Calculated properties

Within r²SCAN on HSE06 geometries, Ge on Al's site next to Zr on Al's site in wurtzite AlN (P63mc) (charge +1, spin 1/2, about Cs symmetry, nucleus: Al with 4 N at 1.85 to 1.90 Å, 3.2 Å from the atom with the most spin, mean of 2 alike) (remark: this charge is never the stable one; the isotropic part lacks core polarization) is found to have an isotropic ²⁷Al hyperfine coupling a of 9.99 MHz and an axial ²⁷Al hyperfine coupling b (A∥ = a + 2b) of 0.95 MHz.

Within PBEsol on HSE06 geometries, a nearest-neighbor Mg_{Al}–Zr_{Al} pair in α-alumina (charge +1, spin 1/2, about C1 symmetry, nucleus: Al with 6 O at 1.85 to 1.96 Å, 1.94 Å from the atom with the most spin) (remark: the isotropic part lacks core polarization) is found to have an isotropic ²⁷Al hyperfine coupling a of -10.8 MHz and an axial ²⁷Al hyperfine coupling b (A∥ = a + 2b) of 0.56 MHz.